Within transition-state theory on rev-vdW-DF2//r2SCAN+rVV10, the reaction O-H* + Ru(EtCp)2 → O-Ru(EtCp)* + EtCpH (Ru(EtCp)2 = bis(ethylcyclopentadienyl)ruthenium) at a full inhibitor layer of bis(dimethylamino)dimethylsilane (bound by SiMe2(NMe2)2 + H* → SiC4H12N* + C2H7N; 1.7 per nm²) on a-HfO2 with an OH site density of 6.7 sites/nm² (10 Pa gas pressure, 1.19 nm² cell) (remark: not checked against measurements; a surface atom is drawn up, over an unknown barrier; an unconfirmed saddle; one patch of a glass that a learned potential made; with estimated vibrations) is found to have a k_B T² d ln k/dT for the reaction from the adsorbed state at 250 °C of 3.65 eV, a log10 of the forward rate constant from the adsorbed state (s⁻¹) at 250 °C of -22.7, a log10 of the back-reaction rate constant in s⁻¹ at 250 °C of 7.8 and a log10 of the probability of reaction per gas-surface collision at 250 °C of -35.5. V_O defect in the interface region of a-HfO2 on a-In3GaZn2O8 (d = 6.6 Å from interface 2 into a-In3GaZn2O8, first shell 1 Ga / 1 In / 1 Zn, E_F = E_V (a-In3GaZn2O8), μ ref. O2 molecule) was studied in hybrid DFT (HSE06) (remark: one site in one model; the defect moves or rebonds away from this site; a nearby site is lower; a lower state of another sort isn't counted; not converged with the cell's size; a lower structure may be missing; not checked against measurements), where its formation energy of the defect with charge q = +2 equals 0.11 eV.